Simulation summary

gaseous IrF3(OH), name: trifluoro(hydroxo)iridium by ωB97X-D3(BJ) => largest F-Ir-O angle 179 degrees
gaseous IrOF3⁻, quartet, anion of: trifluorooxoiridium by ωB97X-D3(BJ) (remark: a ground state's spin is unsure) => largest F-Ir-O angle 180 degrees